DFT results

Sb4S3Te3, sheet, +0.5% biaxial strain in its plane
functional: LAK
remark: doubtful
ionization potential: 6.06 eV

SnSc2Se4, sheet
functional: DFT-HSE06
remark: doubtful
ionization potential: 5.48 eV

TiSnS4, sheet
functional: DFT-r2SCAN
ionization potential: 6.74 eV

CdHgBr4, sheet, +3.2% uniaxial strain in its plane, at right angles to a shortest lattice vector, other dimensions held
functional: DFT-PBE
ionization potential: 7.09 eV

Ga1 In1 Te2, two-dimensional (2D) nanosheet
functional: DFT-HSE06
remark: doubtful
ionization potential: 5.80 eV

Bi4 Se5 Te1, two-dimensional (2D) nanosheet
functional: DFT-PBE
remark: doubtful
ionization potential: 5.85 eV

Mo2 S1 Se3, two-dimensional (2D) nanosheet, biaxial strain ε∥ = +1.6%
functional: HSE06@PBE
remark: doubtful
ionization potential: 5.79 eV

LiO4Cl, sheet
functional: PBE0@PBE
ionization potential: 9.70 eV

Cd1 Cl4 Mn1, two-dimensional (2D) nanosheet, -1% in-plane uniaxial strain perpendicular to the shortest lattice vector
functional: DFT-PBE
ionization potential: 6.52 eV

Bi1 Sb3 Se6, two-dimensional (2D) nanosheet
functional: revPBE
ionization potential: 5.36 eV

S5 Se1 Zr3, two-dimensional (2D) nanosheet
functional: DFT-r2SCAN
ionization potential: 6.53 eV

Cs2 Se1, two-dimensional (2D) nanosheet
functional: DFT-PBEsol
ionization potential: 2.43 eV